r2SCAN meta-GGA predicts that orthorhombic La4Ni3Zn (No. 25) has a mean net atomic charge of La from Bader analysis of 1.12 e, a mean net atomic charge of Ni from Bader analysis of -1.18 e and a mean net atomic charge of Zn from Bader analysis of -0.94 e. r2SCAN+U predicts that monoclinic Mn3Cr3Sb2O16 (No. 8) has a magnetic moment of 0.71 Bohr magnetons per atom. r2SCAN meta-GGA predicts that tetragonal Pt6SnTe2 (No. 107) has a ratio of absorption cross-section to particle volume for a small sphere suspended in water at wavelengths of 400 to 700 nm of 15 μm²/μm³ and a ratio of absorption cross-section to particle volume for a small sphere suspended in water at wavelengths of 700 to 1350 nm of 4.4 μm²/μm³. r2SCAN+U+rVV10 predicts that monoclinic C6H10CoN2O8 (No. 15) has a N 2p orbital occupancy per atom of 3.3, a band center ε_2p − E_VBM of occupied N states of -4.74 eV, a H 1s orbital occupancy per atom of 0.4, a band center ε_1s − E_VBM of occupied H states of -7.09 eV, a Co 3d orbital occupancy per atom of 7.2 and a band center ε_3d − E_VBM of occupied Co states of -2.24 eV.